First-principles data

aqueous reaction of water with the In2O3 model cluster In(OH)F(H2O)-OIn(OH)2(H2O) that breaks the In–O bond, neat H₂O, hydrolytic route, 3 added explicit H₂O | LC-ωPBE-D3(BJ)/SMD//B3LYP-D4 (remark: this method missed its lab check; includes the metal's uptake of water; the metal may hold too few waters; forms with a further bridge, which can be much lower, were left out) | Gibbs energy of the reactant complex relative to the separated reactants (25 °C) -45.6 kJ/mol | Gibbs energy of the transition state relative to the separated reactants (In-O breaks, 25 °C) 1.1 kJ/mol | Gibbs energy of the product complex relative to the separated reactants (25 °C) -9.6 kJ/mol
gas-phase dissociative ionization e⁻ + SiEt(OMe) → SiEt⁺ + OCH3 + 2 e⁻ | PBE0-D3(BJ)//ωB97X-D3(BJ) (remark: not checked against measurements) | thermochemical threshold energy at 0 K 11.25 eV